{"formula": "MgScRhPd", "sg": "F-43m", "case": "(110) surface, 6.7 Å film", "xc": "r2SCAN+SOC", "density of states within about 0.2 eV of the Fermi energy [states/eV per atom]": 0.470}
{"formula": "Zr6Ga2Al", "case": "(10-10)-oriented film, roughly 13 angstroms thick, using the ordered phase's crystallographic axes, outermost gallium atoms replaced by indium", "xc": "r2SCAN meta-GGA", "density of states within about 0.2 eV of the Fermi energy [states/eV per atom]": 1.222}
{"formula": "Lu2PbCl2", "sg": "R-3m, rhombohedral", "case": "2D form, layer count 3", "xc": "r2SCAN+rVV10", "density of states within about 0.2 eV of the Fermi energy [states/eV per atom]": 0.131}
{"formula": "YB(100) surface", "sg": "Cmcm, orthorhombic", "case": "slab thickness = 3.5 Å", "xc": "r2SCAN+D3(BJ)", "remark": "doubtful", "density of states within about 0.2 eV of the Fermi energy [states/eV per atom]": 0.478}
{"formula": "Hf4FeGa", "sg": "P4/mcc", "case": "(101) surface, 8.3 Å film", "xc": "r2SCAN meta-GGA", "density of states within about 0.2 eV of the Fermi energy [states/eV per atom]": 1.107}
{"formula": "ordered Hf0.5Zr0.5Ag", "case": "(110)-oriented film, around 7 Å in thickness", "xc": "GGA-PBEsol", "density of states within about 0.2 eV of the Fermi energy [states/eV per atom]": 0.868}
{"formula": "NbSiSb(100) surface", "sg": "P4/nmm, tetragonal", "case": "slab thickness = 3.6 Å", "xc": "DFT-LDA", "density of states within about 0.2 eV of the Fermi energy [states/eV per atom]": 1.195}
{"formula": "Ti2FeIn(110) surface", "sg": "P4/mmm, tetragonal", "case": "slab thickness = 4.1 Å", "xc": "GGA-PBEsol", "density of states within about 0.2 eV of the Fermi energy [states/eV per atom]": 1.032}
{"formula": "Al4Si(110) surface", "sg": "I4/m, tetragonal", "case": "slab thickness = 13.2 Å", "xc": "HSE06 hybrid DFT", "density of states within about 0.2 eV of the Fermi energy [states/eV per atom]": 0.356}
{"formula": "ScPt3Ga3(0001) surface", "sg": "R-3, rhombohedral", "case": "slab thickness = 11.7 Å", "xc": "HSE06 hybrid DFT", "density of states within about 0.2 eV of the Fermi energy [states/eV per atom]": 0.237}
{"formula": "Sc3RhIn3Sn2(10-10) surface", "sg": "P-62m, hexagonal", "case": "slab thickness = 12.7 Å", "xc": "HSE06 hybrid DFT", "density of states within about 0.2 eV of the Fermi energy [states/eV per atom]": 0.358}
{"formula": "L12 TiIr3", "sg": "Pm-3m", "case": "(311) surface, 3.5 Å film", "xc": "HSE06 hybrid DFT", "density of states within about 0.2 eV of the Fermi energy [states/eV per atom]": 0.694}
{"formula": "La3Zn2(101) surface", "sg": "I4/mmm, tetragonal", "case": "slab thickness = 7.3 Å", "xc": "r2SCAN+rVV10", "density of states within about 0.2 eV of the Fermi energy [states/eV per atom]": 0.925}
{"formula": "AuAgCu2(110) surface", "sg": "Pmmm, orthorhombic", "case": "slab thickness = 8.8 Å", "xc": "mTASK", "remark": "doubtful", "density of states within about 0.2 eV of the Fermi energy [states/eV per atom]": 0.347}
{"formula": "In5Ge", "sg": "Cmmm, orthorhombic", "xc": "GGA-PBEsol", "density of states within about 0.2 eV of the Fermi energy [states/eV per atom]": 0.437}
{"formula": "Nb4C2SiGe", "sg": "P-6m2, hexagonal", "xc": "r2SCAN+D3(BJ)", "density of states within about 0.2 eV of the Fermi energy [states/eV per atom]": 0.337}
{"formula": "La6C2N(010) surface", "sg": "C2/m, monoclinic", "case": "slab thickness = 7.3 Å", "xc": "r2SCAN meta-GGA", "density of states within about 0.2 eV of the Fermi energy [states/eV per atom]": 0.845}
{"formula": "Ba2IrO3(010) surface", "sg": "Immm, orthorhombic", "case": "slab thickness = 4.0 Å", "xc": "r2SCAN meta-GGA", "density of states within about 0.2 eV of the Fermi energy [states/eV per atom]": 0.505}
{"formula": "Mg4Zr5(100) surface", "sg": "I4/mmm, tetragonal", "case": "slab thickness = 18.8 Å", "xc": "HSE12s", "density of states within about 0.2 eV of the Fermi energy [states/eV per atom]": 0.905}
{"formula": "Be2Re", "sg": "P63/mmc", "case": "(10-10) surface, 3.8 Å film", "xc": "GGA-PBEsol", "density of states within about 0.2 eV of the Fermi energy [states/eV per atom]": 0.602}
{"formula": "Zr4PtGa", "sg": "I422", "case": "(100) surface, 10.0 Å film", "xc": "GGA-PBEsol", "density of states within about 0.2 eV of the Fermi energy [states/eV per atom]": 1.235}
{"formula": "AgAuCuSn", "sg": "P2_1/m, monoclinic", "xc": "MS0", "density of states within about 0.2 eV of the Fermi energy [states/eV per atom]": 0.287}
{"formula": "Au2Zn2Al", "case": "(010) film, about 14 Å thick (on the ordered crystal's own axes)", "xc": "HSE06 hybrid DFT", "density of states within about 0.2 eV of the Fermi energy [states/eV per atom]": 0.308}
{"formula": "VCr2Mn3", "sg": "P4/mmm", "case": "(101) surface, 8.0 Å film", "xc": "HSE06 hybrid DFT", "density of states within about 0.2 eV of the Fermi energy [states/eV per atom]": 0.557}
{"formula": "TaRh2Zn", "sg": "I4/mmm", "case": "(100) surface, 8.1 Å film", "xc": "HSE06 hybrid DFT", "density of states within about 0.2 eV of the Fermi energy [states/eV per atom]": 0.575}
{"formula": "Nb2Al3", "sg": "C2/m, monoclinic", "xc": "v2-sregTM", "density of states within about 0.2 eV of the Fermi energy [states/eV per atom]": 0.463}
{"formula": "TiMnIrZn", "sg": "F-43m", "case": "(110) surface, 6.3 Å film", "xc": "r2SCAN meta-GGA", "remark": "doubtful", "density of states within about 0.2 eV of the Fermi energy [states/eV per atom]": 0.599, "near-EF spin polarization [%]": -24.24, "maximum local spin moment [μ_B]": 4.104}
{"formula": "La2GaTe(001) surface", "sg": "Cmcm, orthorhombic", "case": "slab thickness = 8.7 Å", "xc": "r2SCAN+SOC", "density of states within about 0.2 eV of the Fermi energy [states/eV per atom]": 0.779}
{"formula": "UPt3", "sg": "P63/mmc", "case": "(0001) surface, 9.9 Å film", "xc": "GGA-PBEsol", "density of states within about 0.2 eV of the Fermi energy [states/eV per atom]": 1.764, "near-EF spin polarization [%]": 79.30, "maximum local spin moment [μ_B]": 1.604}
{"formula": "Ta4IrCo(101) surface", "sg": "P4/mcc, tetragonal", "case": "slab thickness = 9.8 Å", "xc": "r2SCAN meta-GGA", "density of states within about 0.2 eV of the Fermi energy [states/eV per atom]": 0.927}
{"formula": "MnCo3Ga4", "sg": "P4/mmm, tetragonal", "xc": "HSEsol", "density of states within about 0.2 eV of the Fermi energy [states/eV per atom]": 0.276, "near-EF spin polarization [%]": -25.66, "maximum local spin moment [μ_B]": 3.493}
{"formula": "ScHfTe4", "sg": "P2/m", "case": "sheet, 2 layers", "xc": "rMS-RPBEl", "density of states within about 0.2 eV of the Fermi energy [states/eV per atom]": 0.395}